compound; space group; system; theory; remark; result
the aqueous conversion of [Ag(CN)(H2O)2] (distorted T-shaped, singlet, ligand bound by 1 C) to [Ag(CN)(H2O)] (linear, singlet, ligand bound by 1 C); -; "balanced by liquid water; ligand, in any protonation state: cyanide"; r2SCAN-D4/SMD//B3LYP-D4 with no outer waters; not checked against measurements; standard Gibbs energy change (ΔG°, 25 °C) -2.5 kJ/mol
SrF2 (111); -; reaction Sr* + F* + Zn(C2H5)2(g) → Sr(C2H5)* + ZnF(C2H5)(g) at a top Sr atom (originally bonded to 7 F), lateral cell area of 1.29 nm²; HSE06-D3(BJ)//r2SCAN+rVV10; not checked against measurements; ΔE_uptake of the ligand 1.94 eV
polar o-phase of Hf0.5Zr0.5O2 (Pca2_1) with Ge substituting 3.12% of the cations and 3.12% of the O sites left vacant without charge compensation; -; σ = 0, Zr16Hf15GeO62 SQS (one configuration), monodomain, direction 1 = longest axis, direction 3 = +P defined from the fluorite structure; r2SCAN+rVV10; not checked against measurements; "stiffness matrix element C44 87 GPa; stiffness matrix element C55 86 GPa; stiffness matrix element C66 118 GPa"
m-hafnium oxide; -; diffusion of interstitial Cu, path: the lowest for long-range travel within one plane, charge +1; r²SCAN; not checked against measurements; "migration energy ΔE_m 1.87 eV; migration volume ΔV_m = ∂E_m/∂P 7.0 Å^3; rate of change of the diffusion barrier with equibiaxial tensile strain in the (001) plane -117 meV/%; strain derivative of the migration barrier for uniaxial stress along [100] (tensile strain positive) -37 meV/%"
amorphous oxide of In and Ga in the atomic ratio 3:1; -; "In atom (with a share of the trapped electrons; neighbours O at 2.10, 2.12, 2.21, 2.30 and 2.40 Å; nearest metal In at 2.80 Å; 2.69 Å from the defect) at interstitial H (charge -1; as a hydroxyl; nearest metals In at 2.7 Å, In at 2.7 Å, In at 2.7 Å, In at 2.8 Å and In at 2.9 Å)"; r²SCAN; "not checked against measurements; a learned potential made the glass; it may ionize in a larger cell; metals trap two of the electrons, and in HSE06 such forms are almost never as stable as charge +1; without the cell's charged background, about 0.2 eV higher per unit of positive charge; with the core hole its sign may differ"; "initial-state In 1s core-level shift (CLS) from the mean In binding energy in the defect-free film -0.12 eV; initial-state indium 1s core-electron binding energy minus that of the same atom without the defect 0.20 eV"
Si(100)-(2×1), with one H on each dimer atom; -; band of the bend of SiH bonded to three Si (4 modes per cell) at the reacting site before the step Si-H* + SiMe3Cl → Si-SiMe3* + HCl, 1.2 nm² cell; rev-vdW-DF2; -; intensity-weighted centroid of the harmonic frequencies 592 cm-1
Me2AlCl on H-terminated Ge(111) (one H per top-layer Ge atom); -; molecular adsorption, coverage 0.80 nm⁻²; ωB97M-V//r2SCAN+rVV10; "not checked against measurements; counts from the monomer, though the vapour can be largely dimers"; binding energy to the surface (negative if bound) -0.51 eV
bond scission of adsorbed IrH(PF3)2 that gives Ir(PF3)2* and H* on iridium (111); -; -; rev-vdW-DF2; this method puts whole depositions too far uphill; ΔE_rxn (species adsorbed separately) 0.03 eV
ferroelectric lithium niobate; R3c, #161; Zn substituting for Nb; HSE; -; "nearest-neighbour Zn–O distance, charge state -3 2.01 Å; off-centre displacement of the Zn atom at charge -3 0.00 Å"
gallium nitride; -; native N interstitial, charge 0, Cs symmetry, local vibrational mode: the highest of 4, mainly a stretch of N-N; r²SCAN; -; "change in harmonic vibrational frequency on ¹⁵N labelling of the ¹⁴N atom of the defect -20.2 cm-1; ¹⁴N → ¹⁵N isotope shift of the harmonic frequency for an N atom 1.35 Å from the defect N atom -21.6 cm-1"
reaction Mo(CH2CHCH2)Cp(CO)2* → Mo(cyclo[CCHCHCHCH])(CH2CHCH2)(CO)2* + H* on Mo(110) precovered with 2.9 CH2CHCH2 per nm²; -; simulation cell of 1.75 nm² in the surface plane; harmonic transition-state theory on r2SCAN+rVV10//rev-vdW-DF2; "the same calculation in rev-vdW-DF2 missed its lab check on clean surfaces' barriers; the layer rearranges into a higher form than its reference, and a lower one may exist; an adsorbed state may be short-lived; the search may have missed a lower arrangement of the layer; may be too fast, as any rise to the separated fragments isn't counted"; "decadic logarithm of the forward rate coefficient in s⁻¹ at 200 °C 0.6; decadic logarithm of the forward rate coefficient in s⁻¹ at 300 °C 2.6; decadic logarithm of the forward rate coefficient in s⁻¹ at 400 °C 4.0"
gaseous CBr3; -; -; PBE0-D3(BJ); -; "central-atom-to-ligand C-Br distance 1.862 Å; central C atomic charge from intrinsic atomic orbitals -0.32 e; Bader partial charge on the C centre -0.11 e"